Calculated properties

| Formula | Space group | System | Method | Remark | Result |
|---|---|---|---|---|---|
| Q³ α-cristobalite SiO2(101) surface (4.9 SiOH nm⁻²) | - | band of the skeletal bend at CH bonded to two C and Hf (mixed with the bend of CH bonded to two C and Hf; the higher in wavenumber of 2 such; 3 modes per cell) at the reacting site after the step O-Hf(C5H5)2Cl* + H2O → O-Hf(C5H5)2(OH)* + HCl (earlier: HfCp2Cl2 binds at O-H and loses Cl as HCl), simulation cell of 1.6 nm² | r²SCAN+rVV10 | not checked against measurements; the product may have lower forms | infrared intensity per cell for polarization perpendicular to the surface 1.2 km/mol |
| gas-phase dissociative electron attachment e⁻ + SeMe(tBu) → Se(tBu)⁻ + CH3 | - | - | r²SCAN-D4//ωB97X-D3(BJ) | not checked against measurements | thermochemical threshold Eth(0 K) 0.61 eV |
| amorphous In-Ga-Zn-O (In:Ga:Zn = 1:4:1) | - | O atom (neighbours Ga at 1.80 Å (which has 4 O), Ga at 2.00 Å (5 O), In at 2.15 Å (6 O); 3.67 Å from the defect) at an O vacancy holding one H (charge -1; as H on metal; the missing O was bonded to 1 In, 2 Ga and 1 Zn; nearest metals Ga at 1.7 Å, Zn at 2.1 Å, In at 2.3 Å, Ga at 2.6 Å and Ga at 3.4 Å) | DFT (r2SCAN) | not checked against measurements; a learned potential made the glass; metals trap two of the electrons, and in HSE06 such forms are almost never as stable as charge +1; includes a lasting rearrangement of the glass; without the cell's charged background, about 0.2 eV higher per unit of positive charge; with the core hole its sign may differ | initial-state ΔBE(O 1s) vs. the O mean in the defect-free film -0.49 eV; O 1s BE shift (initial state only, same atom, defective minus pristine) -0.64 eV |
| BSG (Si30B8O72, B:Si = 4:15) | - | one HF molecule, at one cell's bottleneck, in a ring of 6 Si, 1 B and 7 O atoms, centred 2.13 Å from the nearest atom of the undisturbed glass, closest contact H to O 1.59 Å, at the transition state | r²SCAN+rVV10 | the glass is a bond-switching model; one of the path's saddles is unconfirmed, so the barrier may be too low | rigid-host harmonic ω_max of the guest 3520 1/cm; 2nd highest harmonic frequency of the guest (host atoms fixed) 790 1/cm; rigid-host harmonic frequency ω of guest mode 3 (in descending order of frequency) 660 1/cm; 4th highest guest harmonic frequency in the frozen-host approximation 270 1/cm; 5th highest guest harmonic frequency in the frozen-host approximation 180 1/cm |
| adsorbate-free β-Si3N4(0001) | - | Hf atom (bonded to 4 N, and to 3 N of the surface) of intact adsorbed Hf(NEtMe)4, 0.67 nm⁻² coverage | PBEsol ΔSCF on r²SCAN+rVV10 geometries | its lab check passed, but had no case like this; the surface is metastable, as it has a lower form; partly dissociated, with a bond stretched by over 18%; its calibration, in a metal, may not carry over; less sure, as electrons probably drifted into a level that the hole pulls down; less sure for a transition metal in a compound | Hf 4f7/2 core ionization energy (relative to the vacuum level of the surface with no adsorbate, calibrated using one experimental peak) 21.75 eV |
| reaction of gaseous BHCl2 with BH3 to give two molecules of BH2Cl | - | - | PW6B95-D3(BJ)//ωB97X-D3(BJ) | not checked against measurements | ΔH_rxn at 298 K -11.0 kJ/mol |
| HCl-adsorbed GaAs(110) (surface density 8.9 HCl nm⁻², no preadsorbed species) | - | removal of one surface atom as AsCl3(g), cell area 1.35 nm² | RPBE//r²SCAN+rVV10 | not checked against measurements; a rebuilt layer, which a real surface needn't reach; an upper bound | minimum removal energy over the sites sampled, any ligands coming from the surface 3.11 eV |
| bare Al(111) | - | ordered monolayer of the phosphonic acid C7H9O3P (R-PO(OH)2 → RPO3H* + ½ H2, R = benzyl), 4.15 molecules per nm², 2 per cell | r²SCAN+rVV10 on rev-vdW-DF2 geometries | not checked against measurements | substrate workfunction (WF) before SAM deposition 4.15 eV |
| gaseous GeH3Et | - | name: ethylgermane | binary-encounter-Bethe (BEB) theory on G0W0 levels//ωB97X-D3(BJ) | not checked against measurements | total ionization cross section at an incident electron energy of 12 eV 0.160 Å²; total ionization cross section at an incident electron energy of 15 eV 1.52 Å²; total ionization cross section at an incident electron energy of 20 eV 4.21 Å²; total ionization cross section at an incident electron energy of 30 eV 7.93 Å²; total ionization cross section at an incident electron energy of 50 eV 10.5 Å²; total ionization cross section at an incident electron energy of 70 eV 10.8 Å² |
| splitting of surface-bound SiH4 into surface-bound SiH3 and one hydrogen adatom on the silicon/titanium-terminated (131) face of C54 TiSi2 (a-axis shortest, c-axis longest) | - | - | harmonic transition-state theory on RPBE//rev-vdW-DF2 | - | log10 kf(200 °C) in s⁻¹ 12.9; log10 kf(300 °C) in s⁻¹ 13.0; log10 kf(400 °C) in s⁻¹ 13.0; log10 of the reverse rate constant in s⁻¹ at 300 °C, per site at unit coverages 7.9; reactive sticking coefficient at 300 °C (log10) -0.1 |
| PH2* → PH* + H* on the Al-terminated Ni2Al3(10-11) surface | - | - | r²SCAN+rVV10//rev-vdW-DF2 | not checked against measurements | ΔE_rxn (species adsorbed separately) -0.48 eV |
| reaction Al(N(CH3)2)2F* → Al(N(CH3)2)F* + N(CH3)2* on Al-terminated D023-ZrAl3(110) | - | - | RPBE//rev-vdW-DF2 | - | energy barrier for the surface reaction from the adsorbed initial state 0.77 eV; transition-state energy relative to the gas-phase reactant -0.93 eV |
| reaction SiF3-SiH2PH2 + OH⁻ in water that cleaves the Si-Si bond (cluster model of P-doped silicon) | - | with 3 extra explicit water molecules and 1 M etchant, via an associative route | PBE0-D3(BJ)/SMD//B3LYP-D4 | this method missed its lab check | largest free energy barrier at 25 °C measured from the reactants or any preceding minimum 67.3 kJ/mol; log10(k_Eyring/s⁻¹) per bond at 25 °C with 1 mol/L etchant 1.0 |
| (-111) surface of hydroxylated monoclinic ZrO2, 4.5 bridging OH groups per nm², following adsorption of 3.0 HCl per nm² | - | removal of one surface atom as H2O(g), cell area 1.33 nm² | RPBE//r²SCAN+rVV10 | not checked against measurements; a rebuilt layer, which a real surface needn't reach; an upper bound | minimum removal energy over the sites sampled, any ligands coming from the surface 0.77 eV |
| amorphous Ga-Zn-O with Ga:Zn = 1:2 | - | Zn atom (bonded to 4 O; to 5 O without the defect; 2.26 Å from the defect) at an O vacancy (charge 0; the missing O was bonded to 1 Ga and 3 Zn; nearest metals Ga at 1.4 Å, Zn at 1.6 Å, Zn at 2.2 Å, Zn at 2.3 Å and Zn at 3.2 Å) | HSE06 on r²SCAN geometries | such values missed their lab check; a learned potential made the glass | ⁶⁷Zn NQCC (C_Q) 15.4 MHz |
| cubic Mo | No. 229 | I_i, most favorable site, I coordination: 9 Mo, host Mo off-lattice, I reference: I2(g) | DFT (r2SCAN) | not checked against measurements; the small cell strains the interstitial, raising its energy | dissolution energy neglecting zero-point vibrations 11.01 eV; dissolution energy including zero-point vibrational energy 11.04 eV |
| CuAl2 | I4/mcm | (001) surface, C16 structure, 16.8 Å slab, relaxed in the 1×1 cell, cut between atomic planes 1.20 Å apart, with Cu outermost on one side and Al on the other, on the side cut with Cu outermost, for the outermost Cu atom | DFT (r2SCAN) | - | atomic displacement along the outward surface normal from the bulk-truncated position 0.21 Å; lateral atomic relaxation from the bulk-truncated position 2.99 Å; QTAIM atomic charge -1.08 e; closest Cu-Al contact 2.446 Å |
| ZnSnO3 with an amorphous structure | - | reaction Sn-O + NH3 → Sn-NH2 + H-O of one molecule with one Sn-O bond, at the bond giving the lowest saddle point located | r²SCAN on r²SCAN+rVV10 geometries | barely checked against measurements; a learned potential made the glass; probably about 0.2 eV too low, to judge by coupled cluster on molecules; the search is unsure in glasses with a metal; the attacked bond doesn't fully break; a higher saddle may lie on the way | barrier height from the molecule's lowest-energy configuration adjacent to the bond 0.54 eV |
| reaction Ti(N(CH3)2)2Cl2* → Ti(CH3NCH2)(N(CH3)2)Cl2* + H* on Si/Ti-terminated Ti5Si3(0001) | - | - | rev-vdW-DF2 | the program warned about an electronic state; the barrier may be far too high, as the path may not begin at the reactant's lowest pose; it probably has a faster way to split | C–H distance in the transition state, breaking bond 1.48 Å; magnitude of the TS imaginary frequency with the slab atoms held fixed 820 1/cm; q_Bader(ads) at the TS -0.90 e; zero-point energy correction to the forward activation energy -0.17 eV |
| complex between the products Ir(CH3S)F5 and HF of the gas-phase IrF6 + CH3SH protolysis | - | 2S + 1 = 4 | ωB97X-D3(BJ) | - | H–F distance (bond formed in the reaction) 0.96 Å; H-F Mayer bond order (bond formed by the reaction) 0.88 |
| w-AlN | - | Ti_Al, charge 0, spin 1/2, about Cs symmetry, nucleus: N with 3 Al at 1.87 to 1.88 Å and 1 Ti at 2.06 Å, 2.06 Å from the atom with the most spin | hybrid DFT (HSE06) | - | isotropic ¹⁴N hfcc -3.06 MHz; axial part b of the ¹⁴N hyperfine interaction (A∥ = a_iso + 2b) 1.17 MHz; CQ(¹⁴N) 0.38 MHz; quadrupole asymmetry parameter 0.44; integrated spin magnetization in the atom's Voronoi volume 0.026 electrons; atomic s spin population ρs (PAW sphere) -0.001 electrons |
| rhombohedral Bi2Te3 | No. 166 | Ti_i | r²SCAN+rVV10 with HSE06 band edges | a lower state may be missing; a further charge may be stable; this method missed its lab check | minimum stable charge state 1 e |
| shorted metal-ferroelectric-metal structure of Pca2_1 Hf0.5Zr0.5O2(001) with Ti-terminated TiN(111) as top and bottom electrodes | - | 8 cation planes thick, ordered alloy, rock-salt TiN strained to fit the film, abrupt single-domain model, polarization counted from cubic fluorite, polarized from bottom to top, with one added O atom between cation planes 5 and 6 from the bottom, one per 79 Å², neutral cell | r²SCAN+rVV10 | not checked against measurements; the added atom left the layer that it was put in; the film became distorted at an interface | uncorrected E_form of the added O (reference O2, 0 K) -4.93 eV; number of electrons accepted from the defect by the atoms of the bottom electrode itself, from Bader charge analysis -0.03; defect-induced Bader electron gain of the top electrode's own atoms 0.03; Bader charge of the added O -1.29 e |
| Ru(0001), with a quarter layer of O in hcp hollows (2×2) | - | C atom (bonded to 3 H and N; C-N 1.46 Å) of intact adsorbed SiH2(NMe2)2, coverage 0.99 per nm² | r²SCAN ΔSCF on r²SCAN+rVV10 geometries | not checked against measurements; at best metastable, as a reacted form is lower; a bond of the surface opens | core-level C 1s binding-energy shift (relative to C bonded to 3 H and N in gaseous SiH2(NMe2)2, after adding the adsorbate-free surface's work function) -0.93 eV; initial-state part of the C 1s shift (relative to C bonded to 3 H and N in gaseous SiH2(NMe2)2, after adding the adsorbate-free surface's work function) 1.67 eV; final-state (screening) part of the C 1s shift (relative to C bonded to 3 H and N in gaseous SiH2(NMe2)2, after adding the adsorbate-free surface's work function) -2.60 eV |